Simulation summary

With r2SCAN meta-GGA, we obtain for Co2Pt3Ni4 [C2/m] a minimum interatomic distance of 2.487 Å.

With TM, we obtain for the (11-20) surface of CaAg2S2 [P-3m1] (10.3 Å film) an E_vac − E_VBM of 4.77 eV.

With r2SCAN meta-GGA, we obtain for the (101) facet of Nb2Pt [I4/mcm] (12.0 Å thick film) a N(E) within ~0.2 eV of E_F of 0.989 states/eV per atom.

With HSE06 hybrid DFT, we obtain for D019 MoIr3 a N(E) within ~0.2 eV of E_F of 0.474 states/eV per atom.

With r²SCAN+SOC, we obtain for neutral silver on the molybdenum site (site 3 of 3) in Mo5Ag [C2/m] (Ag-rich limit, 36-atom supercell) (remark: doubtful: it includes the strain energy of another functional's geometry) a ΔE_f of 1.32 eV.

With optB88-vdW, we obtain for a neutral copper vacancy (11-fold site) in copper(I) telluride [C2/m] (24 atoms per supercell) a N(E) within ~0.4 eV of E_F of 0.268 states/eV per atom.

Calculations on half-Heusler CePtBi with r2SCAN meta-GGA yield a magnetic moment per atom of 0.33 μB per atom.

Calculations on a neutral tellurium vacancy (next to 1 Cd, 2 Hg and 1 Zn) in ordered Cd0.125Hg0.375Zn0.5Te [Pmm2] (32 atoms per supercell) with r²SCAN0 yield a computed maximum bandgap in the neighbourhood of the Fermi energy of 1.261 eV and a computed energy separation between the highest filled and lowest empty states of 1.261 eV.